First-principles data

formula & system & method & remark & calculated doped-minus-undoped band gap difference using the host-like band edges [eV] \\
\hline
Ge (Fd-3m) with Sn on 1.56% of the Ge sites (6.8×10²⁰ cm⁻³) & periodic array of neutral dopants, at the undoped r2SCAN lattice, no spin-orbit coupling, conduction band edge taken at L & HSE06 on r2SCAN geometries & this method missed its lab check; other states lie between the host-like edges; the band edge that is followed isn't the host's outermost in this method & -0.002 \\
monoclinic β polymorph of Ga2O3 (C2/m) with Ga-site In doping (site fraction 8.33%, dopant density 3.2×10²¹/cm³) & ordered array of neutral impurities, 6 nearest-neighbor O, pure host's r2SCAN lattice, spin-orbit coupling neglected & r²SCAN & the same calculation in HSE06 missed its lab check & 0.055 \\